crystal	symmetry	case	functional	remark	result
a 3-atom Re cluster on a free monolayer of MoS2, with one top S in 16 missing	-	lowest flat-lying form	r2SCAN+rVV10	the flat form isn't level	shortest Re-Re distance within the cluster 2.29 Å; shortest distance to a surface S atom 2.25 Å; net Bader charge on the cluster 0.84 e; net Hirshfeld spin moment on the cluster 0.8 μB; adhesion energy against the free cluster frozen in this shape (positive if bound) 7.74 eV
gas-phase ligand exchange Ru(Me-amd)2(CO)2 + AlCl3 → Ru(Me-amd)Cl(CO)2 + Al(Me-amd)Cl2	-	Me-amd: N,N'-dimethylacetamidinate	PW6B95-D3(BJ)//ωB97X-D3(BJ) (ωB97X-V for some structures)	not checked against measurements	reaction enthalpy at 298 K -45.8 kJ/mol
perovskite SrZrO₃ doped with Bi and K on the Sr site (1 and 1 per 8 formula units, respectively)	-	lowest arrangement found, stress-free, space group P1, pseudocubic axes a ≤ b ≤ c	PBEsol on r2SCAN+rVV10 geometries	not checked against measurements; functionals give different space groups	mean Born effective charge of O along a -2.84 e; mean Born effective charge of O along b -2.81 e; mean Born effective charge of O along c -2.84 e
AlN (wurtzite), In content 4.17% and Lu content 4.17% of cation sites	-	stress-free, one quasi-random Al44In2Lu2N48 cell, lowest unconstrained path found for polarization reversal in 48 formula units	r2SCAN+rVV10	-	volume per cation site (at the transition state) 21.92 Å³; c/a ratio (at the transition state) 1.601; computed band gap (at the transition state) 3.72 eV
H-terminated Si₀.₅Ge₀.₅(100)-(2×1) with one H per dimer atom	-	etch step (*Ge)(*Si)Si(OH)2 + H2O(g) + H2O(g) → (*Ge)Si(OH)3 + *SiH + H2O(g) (H2O breaking the Si-Si back bond, with a second H2O as the proton's relay; once the site has reacted with 1 H2O), at the Si that starts bonded to O at 1.64, O at 1.65, Si at 2.36 and Ge at 2.41 Å, whose 2.36 Å bond breaks, 1.22 nm² cell	r2SCAN+rVV10	its k-points omit Γ, so the gap may be too wide; one random arrangement of the alloy	highest occupied level of the slab (before the step, relative to vacuum) -4.96 eV; lowest unoccupied level of the slab (before the step, relative to vacuum) -3.26 eV
titanium disilicide	Cmcm	sulfur at an interstitial site, most stable site, S next to 3 Si and 2 Ti, S taken from S2 gas	r2SCAN	not checked against measurements	solution energy (without zero-point energy) 4.29 eV; solution energy (with zero-point energy) 4.35 eV
amorphous In-Ga mixed oxide with a molar In-to-Ga ratio of 1:2	-	O atom (of a hydroxyl; neighbours Ga at 1.91 Å (which has 4 O), In at 2.29 Å (6 O), In at 2.33 Å (6 O); H at 0.991 Å; 0.99 Å from the defect) at interstitial H (charge +1; as a hydroxyl; nearest metals Ga at 2.4 Å, Ga at 2.5 Å, In at 2.5 Å, Ga at 2.6 Å and In at 2.8 Å)	r2SCAN with half a core hole	such values missed their lab check; a learned potential made the glass	shift of the onset of the O K-edge absorption (relative to the same atom without the defect) 2.16 eV; shift of the centroid of the O K-edge absorption (relative to the same atom without the defect) 1.34 eV
first activated complex formed as HCl splits the indium–nitrogen bond of In(NH₂)₂(NH₃)-NHIn(NH₂)₂(NH₃) (a cluster mimicking InN) in aqueous solution	-	3 further explicit waters, etchant at 1 mol/L, its parts already together, a path on which the metal first binds the new group; at this point: In-Cl forms	B3LYP-D4/C-PCM	-	In-N distance (bond to the leaving group) 2.195 Å; magnitude of the imaginary frequency 39 cm-1; In-Cl distance (forming bond) 3.218 Å; angle between the forming bond and the bond to the leaving group 75 degrees
amorphous In-Ga mixed oxide with a molar In-to-Ga ratio of 1:1	-	In atom (bonded to 5 O; 3.27 Å from the defect) at an O vacancy holding two H (charge 0; as two H on metals; the missing O was bonded to 2 In and 2 Ga; nearest metals Ga at 2.2 Å, Ga at 2.2 Å, In at 2.3 Å, In at 2.8 Å and In at 3.4 Å)	HSE06 on r2SCAN geometries	such values missed their lab check, which had only other elements; a learned potential made the glass	quadrupole coupling C_Q of ¹¹⁵In -85 MHz
TiAlN₂	I4₁/amd	bound C–vacancy pair, with the vacancy on the N site,, C next to 3 Al and 3 Ti	r2SCAN	-	shortest C-Al distance 2.01 Å; shortest C-Ti distance 2.05 Å; distance of C from the nearest ideal N site (a vacated one) 0.04 Å
Br-modified Al(110) (8.9 Br nm⁻² added to the bare surface)	-	recoil ejection of Br from the surface, kick along the outward normal to the Br atom, which has 1 Br-Al bond to the surface and is outermost, 0.90 nm² cell at 0 K, one trajectory after a recoil of 2.707 eV, the departing fragment being the kicked atoms with any ligands that hung on them, less any that have broken away	r2SCAN molecular dynamics	-	magnetic moment within the departing fragment's atomic spheres (at 22.74 fs) 0.00 μB; magnetic moment within the departing fragment's atomic spheres (at 46.12 fs) 0.00 μB; magnetic moment within the departing fragment's atomic spheres (at 81.18 fs) 0.00 μB; magnetic moment within the departing fragment's atomic spheres (at 357.78 fs) 0.00 μB
monoclinic hafnium oxide	P2₁/c	substitutional nitrogen on the oxygen site complexed with substitutional tantalum on the hafnium site, on the O site with 4 Hf neighbours at a mean 2.20 Å, net spin 1 μB at charge -1 and 2 μB at charge -2	HISS	the pair isn't bound at some charges; such barriers missed their lab check, and real ones can be far lower	classical capture barrier from the configuration-coordinate curves (electron capture at charge -1) 0.06 eV; Marcus capture barrier (electron capture at charge -1) 0.07 eV